r²SCAN predicts that the point defect H(i) in Ca5Pd2Au [I4/mcm] has a binding energy of a single interstitial H atom of 0.70 eV, a lattice volume expansion due to a single hydrogen interstitial of -3.5 Å³ and a change in total magnetic moment of the cell on adding one H atom of 0.00 Bohr magnetons.

r²SCAN+rVV10 predicts that Li3Al3Sb4 [P-42m] has a V/N of 24.6 Å³/atom.

r²SCAN gives Au3Ti8N6 [P6_3/mmc] a magnetic moment per atom of 0.00 μ_B/atom.

HSE gives Sr2GeO4 [Pnma] a calculated bandgap of 5.55 eV.

HSE06+D3 gives ordered Ba0.75Sr0.25Te [Pm-3m] a ΔHf of -2.05 eV per atom.

TDDFT on the F centre (PBE0, in an embedded cluster) gives Cs2CaF4 [I4/mmm] an average TD-DFT excitation energy of the F-center absorption band of 2.75 eV, a lowest F-center absorption energy (TDDFT) of 2.57 eV and a splitting of the F-center band components at the TD-DFT level of 0.55 eV.

r²SCAN gives Co3Ir4 [P6_3/m] a V/N of 13.0 Å³/atom.

r²SCAN, from the Fermi surface gives LaCu2Si [P6_3/mmc] an average Drude plasma frequency of 4.18 eV.

r²SCAN predicts that La3Si2 [P4/mbm] has an elastic shear modulus of 31 GPa and a Young's modulus of 80 GPa.

HSE predicts that AgMg6ScS8 [Fm-3m] has a ΔHf of -1.52 eV per atom.

HSE predicts that ordered Mg0.125Zn0.875O [Cm] has a theoretical density of 5.31 g cm⁻³ and an energy relative to the most stable decomposition products of 9 meV per atom.

r²SCAN predicts that ZrAu4Al2 [I4/mmm] has a theoretical density of 12.65 g cm⁻³, an energy relative to the most stable decomposition products of 77 meV per atom, an E_coh of 4.24 eV per atom and a DOS at EF of 0.37 per eV per atom.